| formula | symmetry | case | method | remark | result |
|---|---|---|---|---|---|
| Cd4ZnSeTe4 | Cm | neutral Te vacancy (site 4 of 4), 30-atom cell | M06-2X | - | calculated largest spacing between adjacent energy levels near the Fermi level 3.699 eV; calculated energy separation between the highest filled and lowest empty states 3.699 eV |
| (100) tetragonal ZrInAl₂ surface | No. 119 | 4.0 Å thick film | HSE06 | doubtful: it includes the strain energy of another functional's geometry | surface energy per unit area 1.55 J/m^2 |
| monoclinic TaPt₂Se₄STe | No. 8 | - | HSE06+D3(BJ) | - | D(E) averaged from about 0.4 eV below to about 0.4 eV above EF 0.203 states/eV per atom |
| Sr2VInAl2S8 | P-42m | - | PBEsol | doubtful: the gap is so narrow that the bands may be inverted | harmonic average of the effective mass of holes over crystal directions 0.997 m_e |
| tetragonal Pt₂CuAl | No. 123 | germanium atom occupying a copper lattice site, sublattice concentration 1/8 | MVS | - | D(E) averaged from about 0.4 eV below to about 0.4 eV above EF 0.218 states/eV per atom |
| In3AsS2 | Immm | (100) surface, 7.9 Å film | r2SCAN | - | calculated energy gap 0.00 eV |
| monoclinic Hf₃S₄SeTe | No. 8 | 2D sheet, 2L | rVV10 | - | cleaving energy 0.36 J/m^2 |
| SnO2 | Pnma | (100) surface, 9.2 Å film | PBEsol | - | surface energy per unit area 0.83 J/m^2 |
| tetragonal CeTiGe | No. 129 | - | LDA | - | D(E) averaged from about 0.2 eV below to about 0.2 eV above EF 2.614 states/eV per atom; largest single-site spin moment (m_max) 0.000 μ_B |
| PtNi3 | R-3m | (10-10) surface, 5.3 Å film | HISS | - | total magnetic moment per atom 0.80 Bohr magnetons per atom |
| L12 TaRh₃ | - | titanium atom occupying a rhodium lattice site, sublattice concentration 1/24 | r²SCAN+SOC | - | ΔE_sub 0.10 eV |
| tetragonal V₄Al₅ | No. 139 | niobium atom occupying a vanadium lattice site, sublattice concentration 1/12 | PBEsol | - | ΔE_sub -0.12 eV |
| (112̄0) rhombohedral IrRhNi₂Al₄ surface | No. 166 | 8.3 Å thick film | HSE06 | - | calculated energy gap 0.00 eV |
| tetragonal TaP | No. 109 | zirconium atom occupying a tantalum lattice site, sublattice concentration 1/18 | PBEsol | - | ΔE_sub -0.44 eV |
| monoclinic Hf₄S₂Se₅Te | No. 6 | arsenic atom occupying a selenium lattice site (site 4 of 5), sublattice concentration 1/20 | r²SCAN+D3(BJ) | - | ΔE_sub 2.29 eV |
| tetragonal Sc₂AgAl₂ | No. 127 | neutral silver on the scandium site, 30-site supercell, all Δμ = 0 relative to the elemental phases | LDA | doubtful: it includes the strain energy of another functional's geometry | defect formation energy 1.36 eV |
| (110) tetragonal ScHfAg₄ surface | No. 123 | 9.9 Å thick film | LDA | - | D(E) averaged from about 0.2 eV below to about 0.2 eV above EF 0.714 states/eV per atom |
| Fr2Pd3Te4 | Fmmm | Ba substituting for Fr, 1 in 8 | HSE06 | - | calculated largest spacing between adjacent energy levels near the Fermi level 1.046 eV; calculated energy separation between the highest filled and lowest empty states 0.000 eV |
| CsPSSe2 | Immm | (110) surface, 22.7 Å film | SCAN+rVV10 | - | valence band maximum below the vacuum level 5.08 eV |
| alpha-MgCl₂ | - | - | LDA | - | me* 0.37 m_e |
| (111) cubic Ca₂Rh₆B surface | No. 225 | 4.7 Å thick film | r²SCAN+rVV10 | - | work function φ 3.76 eV |
| Ca₄PtAu | - | thin (101)-oriented layer, thickness ≈ 12 Å, indexed as {111} in the underlying cubic cell, Sr substituted for the outermost Ca | r2SCAN | - | work function φ 2.47 eV |
| monoclinic In₅GaAl₄P₆Sb₄ | No. 8 | - | HSE06 | doubtful: it includes the strain energy of another functional's geometry | ΔH_mix relative to In₃Al₂P₃Sb₂ (R3m) and Ga₃Al₂P₃Sb₂ (R3m) 12.92 meV atom⁻¹ |
| FeCo3Si2 | C2/m | - | PBEsol | - | crystal density 7.585 g/cm3; mean NN distance 2.308 Å; mean interatomic distance between iron and its 8 nearest neighbouring atoms 2.452 Å; mean interatomic distance between cobalt and its 8 nearest neighbouring atoms 2.404 Å |